{"compound": "F/AlN(0001) at θ = 0.75 F per surface Al", "system": "surface Al atom (bonded to 3 N and F; 1.8 Å below the adsorbate-free surface's top heavy atom; one of 2 alike) beside intact adsorbed HBr, areal coverage of 1.00 per square nanometer", "method": "r2SCAN+rVV10", "remark": "the slab has an unscreened polarization field; at best metastable, as a reacted form is lower; a bond of the surface opens", "shortest Al-N bond distance [Å]": 1.87, "longest Al–N bond length [Å]": 1.91, "bond distance R(Al–F) [Å]": 1.92}